LaTi0.5Co0.5O3 in Pnma, random alloy by r²SCAN+U => mixing enthalpy -174.2 meV/atom, ΔH_mix/[x(1 − x)] -3.484 eV per shared site, net spin magnetization 0.00 Bohr magnetons per atom, theoretical density 6.44 g/cm^3, relative excess volume V^E/V_Vegard 1.0 %
LaCu0.5Ga0.5O3 in R-3c, random alloy by r²SCAN (remark: The cell didn't keep the structure that is given, since the atoms of one kind of site moved 0.19 Å together, so its values are those of a distorted form) => mixing enthalpy 16.9 meV/atom, ΔH_mix/[x(1 − x)] 0.338 eV per shared site, net spin magnetization 0.00 Bohr magnetons per atom, theoretical density 7.19 g/cm^3, relative excess volume V^E/V_Vegard 0.6 %
Y6W0.25Te0.75O12 in R-3, random alloy by r²SCAN => mixing enthalpy 0.0 meV/atom, ΔH_mix/[x(1 − x)] 0.003 eV per shared site, theoretical density 5.59 g/cm^3, relative excess volume V^E/V_Vegard 0.0 %
FexTa1−xB (x = 0.733) in Cmcm, random alloy by r²SCAN => mixing enthalpy 114.6 meV/atom, ΔH_mix/[x(1 − x)] 1.172 eV per shared site, net spin magnetization 0.81 Bohr magnetons per atom, theoretical density 9.04 g/cm^3, relative excess volume V^E/V_Vegard 4.0 %